First-principles data

DFT (PBEsol) run on GaNbO4 [P2/c] finished: bulk elastic modulus = 204 GPa
DFT (PBEsol) run on Ca2Mg4TeS5 [C2/m] finished: V/N = 20.4 Å^3/atom